{"compound": "FeIrTa2V4", "space_group": "No. 6", "method": "DFT (r2SCAN)", "shortest distance from Ir to its first shell of neighbours [Å]": 2.681, "longest distance from Ir to its first shell of neighbours [Å]": 2.779}
{"compound": "Ba2Ir3O8", "space_group": "No. 12", "method": "DFT (r2SCAN)", "shortest distance from Ir to its first shell of neighbours [Å]": 1.996, "longest distance from Ir to its first shell of neighbours [Å]": 2.100}